Computed values

formula, space group, functional, remark, E_f [eV atom⁻¹]
HfGeO4, Pmmn, AM05, doubtful: it includes the strain energy of another functional's geometry, -2.34